DFT results

According to GGA-PBEsol, dihafnium nitride (Hf2N) (space group P42/mnm, no. 136) has a formation energy of -1.3 eV per atom.